Calculated properties

Crystal & Space group & System & Method & Remark & Ionization energy [eV] \\
\hline
GdO$_{24}$Y$_{15}$ (21-1) & C2, No. 5 & terminated by 3 O, with 3 O, 3 O, 3 O and GdY$_5$ beneath, from the bulk band edges & HSE06 hybrid DFT & - & 6.82 \\
LuCuO2 & R-3m & (01-12) surface, ending in O over LuCu, from the bulk band edges & r2SCAN meta-GGA & - & 4.88 \\
CuSeO4·5H2O & P-1 & (001) surface, ending in half a plane of Cu over O, from the bulk band edges & HSE06 hybrid DFT & - & 8.14 \\
Sr2Mn2O5 & Pbam & (100) surface, ending in half a plane of O over O and SrO, from the bulk band edges & r²SCAN+U & - & 5.71 \\
BaF$_6$Ge (11-20) & R-3m, No. 166 & terminated by 2 F, with BaGeF$_2$ beneath, from the bulk band edges & r2SCAN meta-GGA & - & 9.56 \\
Fe$_2$O$_5$Rb$_4$ (010) & C2/c, No. 15 & Rb-terminated, with Rb and 2 O beneath, from the bulk band edges & r²SCAN+U & - & 2.84 \\
O$_6$Pt$_2$Sr$_3$ (001) & C2/c, No. 15 & Sr-terminated, with O beneath, from the bulk band edges & r2SCAN meta-GGA & - & 3.82 \\
Al$_2$MoO$_6$ (101) & P4$_2$/mnm, No. 136 & O-terminated, with Al, O, O and Mo beneath, from the bulk band edges & HSE06 hybrid DFT & - & 7.60 \\
delafossite CuRhO2 & R-3m & (10-11) surface, ending in half a plane of Cu over O, from the bulk band edges & HSE06 hybrid DFT & - & 6.19 \\
BiInO3 & C2/c & (11-1) surface, ending in O over BiO2, from the bulk band edges & HSE06 hybrid DFT & - & 7.53 \\
Ca$_5$O$_6$Sr (111) & C2/m, No. 12 & SrCaO$_2$-terminated, with Ca$_2$O$_2$ beneath, from the bulk band edges & HSE06 hybrid DFT & - & 4.60 \\
rock salt SeSr (110) & Fm-3m, No. 225 & terminated by a half layer of SeSr, with SeSr beneath, from the bulk band edges & HSE06 hybrid DFT & - & 5.10 \\
Mg3Ta6O11 & P-3m1 & (0001) surface, ending in Mg over 3 O, from the bulk band edges & r2SCAN meta-GGA & - & 3.24 \\
AsBiO$_4$ (001) & P2$_1$/c, No. 14 & O-terminated, with 2 O beneath, from the bulk band edges & r2SCAN meta-GGA & - & 8.14 \\
BeCdTe$_2$ (110) & Pmc2$_1$, No. 26 & CdBeTe-terminated, with Te beneath, from the bulk band edges & HSE06 hybrid DFT & - & 5.43 \\
Gd$_5$O$_{12}$Y$_3$ (011) & I2$_1$2$_1$2$_1$, No. 24 & GdO$_3$-terminated, with GdY, GdO$_3$ and GdO$_2$ beneath, from the bulk band edges & HSE06 hybrid DFT & - & 5.53 \\
zircon-type BNbO$_4$ (112) & - & O-terminated, with O and NbB beneath, from the bulk band edges & HSE06 hybrid DFT & - & 8.88 \\
AsErOZn (102) & P4/nmm, No. 129 & ZnO-terminated, with As beneath, from the bulk band edges & HSE06 hybrid DFT & 4f levels left out & 4.42 \\
BiNiO$_6$Te (10-10) & P-31c, No. 163 & terminated by Ni (out of NiTe), with 2 O, 2 O, Te (out of NiTe) and Bi$_2$O$_4$ beneath, from the bulk band edges & HSE06 hybrid DFT & - & 7.33 \\
CrO$_4$Sn (001) & P2$_1$/c, No. 14 & O-terminated, with O and CrSn beneath, from the bulk band edges & r2SCAN meta-GGA & - & 6.02 \\
K$_2$Mn$_3$S$_4$ (001) & P2/c, No. 13 & terminated by a half layer of KMn, with S beneath, from the bulk band edges & r2SCAN meta-GGA & - & 3.76 \\
La2NbO5 & I4/m & (101) surface, ending in O over La, from the bulk band edges & HSE06 hybrid DFT & - & 5.49 \\
Sr2ScNbO6 & P21/c & (001) surface, ending in Sr2O2 over 2 O, from the bulk band edges & HSE06 hybrid DFT & - & 5.00 \\
CoMnO$_3$ (01-12) & R-3, No. 148 & O-terminated, with O and Co beneath, from the bulk band edges & HSE06 hybrid DFT & - & 6.50 \\
CuS$_7$SnY$_3$ (11-20) & P6$_3$, No. 173 & terminated by a half layer of Cu$_2$Sn$_2$S$_2$, with YS$_2$ beneath, from the bulk band edges & HSE06 hybrid DFT & - & 6.47 \\
Bi5Nb3O15 & Pnc2 & (100) surface, ending in half a plane of Bi over 2 O, from the bulk band edges & r²SCAN+rVV10 & - & 4.91 \\
MoSe$_4$W (0001) & P-6m2, No. 187 & Se-terminated, with Mo beneath, from the bulk band edges & HSE06 hybrid DFT & - & 5.28 \\
Cd$_2$Mg$_2$SeTe$_3$ (101) & C2, No. 5 & Cd2Mg2SeTe3-terminated, with Cd2Mg2SeTe3 beneath, from the bulk band edges & r²SCAN+rVV10 & - & 5.90 \\
alpha-CoC$_2$O$_4$·2H$_2$O (20-1) & - & CoC$_2$O$_4$-terminated, with 2 H beneath, from the bulk band edges & HSE06 hybrid DFT & - & 6.58 \\
BiNSr$_2$Zn (10-1) & P2$_1$/m, No. 11 & Bi-terminated, with Sr beneath, from the bulk band edges & HSE06 hybrid DFT & - & 3.49 \\
MgSe$_3$Zn$_2$ (010) & Cc, No. 9 & MgZnSe$_2$-terminated, with MgZnSe$_2$ beneath, from the bulk band edges & r2SCAN meta-GGA & - & 6.06 \\
cubic perovskite CdCsF3(210) surface & Pm-3m, No. 221 & outermost layer F (out of CsF), subsurface CdF (out of CdF2) and CsF, from the bulk band edges & HSE06 hybrid DFT & - & 8.74 \\